{"formula": "Mg9LaY2", "sg": "R-3m", "case": "potassium atom occupying a lanthanum lattice site, substitution level 1/4", "xc": "r2SCAN", "ΔE_sub [eV]": 1.26}
{"formula": "CuBO2", "sg": "I-42d", "case": "Pb substituting for B, 1 in 10", "xc": "r2SCAN", "ΔE_sub [eV]": 5.46}
{"formula": "In5AlP4Sb2", "sg": "P3m1", "case": "Sn substituting for Sb (site 1 of 2), 1 in 6", "xc": "PBEsol", "ΔE_sub [eV]": 0.36}
{"formula": "La3Co7Ga2", "sg": "C2/m", "case": "mercury atom occupying a gallium lattice site, substitution level 1/6", "xc": "PBEsol", "ΔE_sub [eV]": 1.57}
{"formula": "Ga2S2Te", "sg": "I41md", "case": "sodium atom occupying a gallium lattice site, substitution level 1/16", "xc": "r2SCAN", "ΔE_sub [eV]": 0.90}
{"formula": "Ca2IrInN", "sg": "P4/mmm", "case": "Pt substituting for Ir, 1 in 6", "xc": "r2SCAN", "ΔE_sub [eV]": 0.11}
{"formula": "CsSnSb", "sg": "P63mc", "case": "silicon atom occupying an antimony lattice site, substitution level 1/8", "xc": "HSE06", "remark": "doubtful: it includes the strain energy of another functional's geometry", "ΔE_sub [eV]": 1.52}
{"formula": "Cd4Hg2SeTe5", "sg": "P3m1", "case": "phosphorus atom occupying a tellurium lattice site (site 5 of 5), substitution level 1/15", "xc": "PET-OMat-S (machine-learned potential)", "ΔE_sub [eV]": 0.97}
{"formula": "TiCoSi", "sg": "P31m", "case": "rhodium atom occupying a silicon lattice site (next to 6 Co and 3 Ti), substitution level 1/9", "xc": "vdW-DF2", "ΔE_sub [eV]": 1.10}
{"formula": "Ti6Pt7Al16", "sg": "Fm-3m", "case": "hafnium atom occupying a titanium lattice site, substitution level 1/6", "xc": "HSE06", "ΔE_sub [eV]": -0.33}
{"formula": "CuAlSTe", "sg": "I212121", "case": "cadmium atom occupying an aluminum lattice site, substitution level 1/8", "xc": "PBEsol", "ΔE_sub [eV]": 0.91}
{"formula": "Mg2PdGa3", "sg": "P63/mmc", "case": "cadmium atom occupying a gallium lattice site, substitution level 1/18", "xc": "optPBE-vdW", "remark": "doubtful: it includes the strain energy of another functional's geometry", "ΔE_sub [eV]": 0.39}
{"formula": "Cu2CdSiS2Te2", "sg": "C2", "case": "bromine atom occupying a tellurium lattice site, substitution level 1/8", "xc": "HSE06", "remark": "doubtful: it includes the strain energy of another functional's geometry", "ΔE_sub [eV]": 0.96}
{"formula": "La2Cr2C3", "sg": "C2/m", "case": "iron atom occupying a chromium lattice site, substitution level 1/8", "xc": "mBEEF", "remark": "doubtful: it includes the strain energy of another functional's geometry", "ΔE_sub [eV]": 0.13}
{"formula": "BaIrGe", "sg": "P213", "case": "Cs substituting for Ba, 1 in 8", "xc": "optPBE-vdW", "ΔE_sub [eV]": 1.94}
{"formula": "Ba2MgZn3Si4", "sg": "P-4m2", "case": "La substituting for Ba, 1 in 8", "xc": "PBEsol", "ΔE_sub [eV]": -0.79}